Computed values

1. tetragonal HfSiO₄ in No. 141, Si vacancy, net spin 3 μB at charge +1 and 2 μB at charge 0: HISS (remark: the same atoms are lower as another defect; the spin is unsure; such values missed their lab check) Eem^vert (e⁻ capture, initial q = +1) 4.25 eV, vertical photoionization energy for electron emission from charge state 0 7.63 eV, Eem for hole capture at q = 0 (vertical, if radiative) 0.58 eV, optical ionization energy (vertical) for hole detrapping from charge +1 3.95 eV
2. alpha-Al₂O₃, Br atom occupying an O lattice site, net spin 0 μB at charge +5 and 1 μB at charge +4: HISS (remark: it has rearranged away from the named sites; one charge is never the lowest (negative U); an unsure charge correction; such values missed their lab check) Eem^vert (e⁻ capture, initial q = +5) 5.29 eV, optical ionization energy (vertical) for hole detrapping from charge +5 4.15 eV
3. hexagonal GaN, Ga on the N site, net spin 2 μB at charge +2 and 3 μB at charge +1: r2SCAN meta-GGA (remark: such energies were too low in their lab check) Eem^vert (e⁻ capture, initial q = +2) 1.06 eV, vertical photoionization energy for electron emission from charge state +1 2.20 eV, Eem for hole capture at q = +1 (vertical, if radiative) 0.16 eV, optical ionization energy (vertical) for hole detrapping from charge +2 1.30 eV
4. 4H-SiC, Mn atom occupying a Si lattice site, on the quasi-cubic site of Si, net spin 3 μB at charge 0 and 4 μB at charge -1: DD-r2SCAN (remark: such values missed their lab check) Eem^vert (e⁻ capture, initial q = 0) 1.46 eV, vertical photoionization energy for electron emission from charge state -1 2.17 eV, Eem for hole capture at q = -1 (vertical, if radiative) 1.33 eV, optical ionization energy (vertical) for hole detrapping from charge 0 2.04 eV
5. monoclinic HfO₂ in No. 14, complex formed by an Al atom occupying a Hf lattice site and interstitial H, net spin 1 μB at charge -1 and 0 μB at charge -2, in a metastable form at charge -1: DD-r2SCAN (remark: one charge is never the lowest (negative U); it has rearranged away from the named sites; the host also self-traps holes; such values missed their lab check) Eem for hole capture at q = -2 (vertical, if radiative) 1.52 eV, optical ionization energy (vertical) for hole detrapping from charge -1 5.28 eV
6. diamond cubic Si, complex formed by substitutional Au and interstitial H, net spin 1 μB at charge -1 and 0 μB at charge -2: r2SCAN meta-GGA (remark: one charge would lose its carrier to a band; such energies were too low in their lab check) Eem for hole capture at q = -2 (vertical, if radiative) 0.73 eV
7. diamond-cubic Ge in Fd-3m, Ag on Ge's site, net spin 1 μB at charge 0 and 2 μB at charge -1: HSE06 hybrid DFT (remark: the spin is unsure; such energies were too low in their lab check) Eem^vert (e⁻ capture, initial q = 0) 0.48 eV, vertical photoionization energy for electron emission from charge state -1 0.58 eV, Eem for hole capture at q = -1 (vertical, if radiative) 0.21 eV, optical ionization energy (vertical) for hole detrapping from charge 0 0.31 eV
8. alpha-quartz SiO₂, interstitial Ag, net spin 1 μB at charge 0 and 0 μB at charge -1, in a metastable form at charge -1: HISS (remark: one charge is never the lowest (negative U); such values missed their lab check) Eem^vert (e⁻ capture, initial q = 0) 0.72 eV, vertical photoionization energy for electron emission from charge state -1 3.69 eV, Eem for hole capture at q = -1 (vertical, if radiative) 5.29 eV, optical ionization energy (vertical) for hole detrapping from charge 0 8.25 eV
9. beta-Si₃N₄ in No. 176, interstitial C, net spin 1 μB at charge +3 and 0 μB at charge +2, in a metastable form at charge +2: DD-r2SCAN (remark: such values missed their lab check) Eem^vert (e⁻ capture, initial q = +3) 4.08 eV, optical ionization energy (vertical) for hole detrapping from charge +3 2.87 eV
10. zinc-blende InP in F-43m, Au on In's site, net spin 3 μB at charge +1 and 2 μB at charge 0: DD-r2SCAN (remark: the spin is unsure; such values missed their lab check) Eem^vert (e⁻ capture, initial q = +1) 1.22 eV, optical ionization energy (vertical) for hole detrapping from charge +1 0.26 eV
11. zinc-blende SiGe, complex formed by a Si vacancy and interstitial F, an ordered alloy, net spin 0 μB at charge +1 and 1 μB at charge 0: DD-r2SCAN (remark: the same atoms are lower as another defect; such values missed their lab check) Eem^vert (e⁻ capture, initial q = +1) 0.69 eV, vertical photoionization energy for electron emission from charge state 0 1.00 eV, Eem for hole capture at q = 0 (vertical, if radiative) 0.10 eV, optical ionization energy (vertical) for hole detrapping from charge +1 0.41 eV
12. hexagonal La₂O₃ in No. 164, O vacancy, on the O site with 4 La neighbours at a mean 2.39 Å, net spin 0 μB at charge +2 and 1 μB at charge +1, in a metastable form at charge +1: HISS (remark: such values missed their lab check) Eem^vert (e⁻ capture, initial q = +2) 0.38 eV, vertical photoionization energy for electron emission from charge state +1 2.72 eV
13. bixbyite In₂O₃ in No. 206, Li atom occupying an In lattice site, on the In site with 6 O neighbours at a mean 2.19 Å, net spin 1 μB at charge -1 and 0 μB at charge -2: HSE06 hybrid DFT (remark: one charge is never the lowest (negative U); the host also self-traps holes; such energies were too low in their lab check) Eem for hole capture at q = -2 (vertical, if radiative) 0.49 eV, optical ionization energy (vertical) for hole detrapping from charge -1 2.55 eV
14. monoclinic hafnium zirconium oxide (HfZrO₄) in No. 7, Co atom occupying a Hf lattice site, net spin 5 μB at charge 0 and 4 μB at charge -1: DD-r2SCAN (remark: the same atoms are lower as another defect; the host also self-traps holes; such values missed their lab check) Eem for hole capture at q = -1 (vertical, if radiative) 0.30 eV, optical ionization energy (vertical) for hole detrapping from charge 0 2.67 eV
15. monoclinic ZrO2 in P21/c, interstitial F, net spin 1 μB at charge 0 and 0 μB at charge -1, in a metastable form at charge 0: r2SCAN meta-GGA (remark: such energies were too low in their lab check) Eem^vert (e⁻ capture, initial q = 0) 2.10 eV
16. sinoite (Si₂N₂O), Si vacancy, net spin 1 μB at charge +1 and 0 μB at charge 0: HSE06 hybrid DFT (remark: such energies were too low in their lab check) Eem^vert (e⁻ capture, initial q = +1) 4.18 eV, vertical photoionization energy for electron emission from charge state 0 6.34 eV, Eem for hole capture at q = 0 (vertical, if radiative) 0.26 eV, optical ionization energy (vertical) for hole detrapping from charge +1 2.41 eV
17. monoclinic indium gallium zinc oxide (InGaZnO₄) in No. 10, Fe atom occupying a Ga lattice site, with its cations ordered, net spin 4 μB at charge +1 and 5 μB at charge 0: DD-r2SCAN (remark: such values missed their lab check) Eem^vert (e⁻ capture, initial q = +1) 2.07 eV, optical ionization energy (vertical) for hole detrapping from charge +1 2.01 eV
18. β-Ga2O3 in C2/m, Cu on Ga's site, on the Ga site with 6 O neighbours at a mean 2.00 Å, net spin 3 μB at charge +1 and 2 μB at charge 0: HISS (remark: such values missed their lab check) Eem^vert (e⁻ capture, initial q = +1) 3.29 eV
19. C in Fd-3m, vacancy of C, net spin 0 μB at charge +2 and 1 μB at charge +1: HSE06 hybrid DFT (remark: such energies were too low in their lab check) Eem^vert (e⁻ capture, initial q = +2) 4.91 eV, vertical photoionization energy for electron emission from charge state +1 5.15 eV, Eem for hole capture at q = +1 (vertical, if radiative) 0.14 eV, optical ionization energy (vertical) for hole detrapping from charge +2 0.39 eV
20. zinc-blende GaAs, Pt atom occupying a Ga lattice site, net spin 2 μB at charge +1 and 3 μB at charge 0: r2SCAN meta-GGA (remark: the spin is unsure; such energies were too low in their lab check) Eem^vert (e⁻ capture, initial q = +1) 0.73 eV, vertical photoionization energy for electron emission from charge state 0 0.87 eV, Eem for hole capture at q = 0 (vertical, if radiative) 0.08 eV, optical ionization energy (vertical) for hole detrapping from charge +1 0.23 eV